According to TPSS, a neutral Ge vacancy in Rh2CuGe (Fm-3m) (32-atom cell, from the pure elements) (remark: doubtful: it includes the strain energy of another functional's geometry) has a formation enthalpy of 3.92 eV.
According to PBEsol, a neutral La monovacancy (site 3 of 3) in lanthanum yttrium antimonide (La5Y3Sb8) (R-3m, rhombohedral) (32-atom host supercell, chemical potentials taken from the elemental phases) has a formation enthalpy of 5.58 eV.
According to PBEsol, a neutral vanadium monovacancy in hafnium zirconium vanadium nitride (Hf3Zr2VN6) (P4mm, tetragonal) (48-atom host supercell, chemical potentials taken from the elemental phases) (remark: not the ground state) has a formation enthalpy of 0.57 eV.
At the vdW-DF level, a neutral O monovacancy (next to 2 Ta) in potassium scandium tantalum oxide (K3ScTa2O9) (P-3m1, trigonal) (30-atom host supercell, chemical potentials taken from the elemental phases) (remark: doubtful: it includes the strain energy of another functional's geometry) shows a formation enthalpy of 0.49 eV.